## dimerized Ge(100) (2×1) with a monolayer of H, one on each dimer atom, surface Ge atom (bonded to 3 Ge, and to O of the adsorbate; level with the adsorbate-free surface's top heavy atom) beside reacted atomic O (turned into OH (with H from the slab, on Ge)), adsorption density 0.78 nm⁻²
PBEsol ΔSCF on r²SCAN+rVV10 geometries results
remark: a 3p hole stands in for the 3d one; other products may be lower
Ge 3d5/2 BE (vs. E_vac of the adsorbate-free surface, one-point calibration to experiment): 34.17 eV
binding energy offset of the germanium 3d5/2 photoemission peak from the substrate's own peak: 0.47 eV

## Si0.5Ge0.5(100)-p(2×2) (clean, asymmetric-dimer model), surface Ge atom (bonded to 2 Ge, and to O of the adsorbate; 0.1 Å above the adsorbate-free surface's top heavy atom) beside reacted H2O2 (split into OH (on Ge and Si) and OH (on Si)), adsorption density 0.82 nm⁻²
HSE06 ΔSCF on r²SCAN+rVV10 geometries results
remark: one random arrangement of the alloy; a 3p hole stands in for the 3d one; other products may be lower
Ge 3d5/2 BE (vs. E_vac of the adsorbate-free surface, one-point calibration to experiment): 34.62 eV
binding energy offset of the germanium 3d5/2 photoemission peak from the substrate's own peak: 0.68 eV